Computed values

According to HSE06, Zr on Si's site next to interstitial Cu in α-quartz SiO2 (space group P3221) (charge +2, spin 1/2, about C1 symmetry, nucleus: Cu with 4 O at 1.88 to 2.28 Å, part of the defect and with the most spin) (remark: transition-metal guests' couplings missed their lab check; much of the isotropic part may be the PAW potential's error; the orbital term is left out, and may be large) has an A$_{iso}$(⁶³Cu) of -12.8 MHz.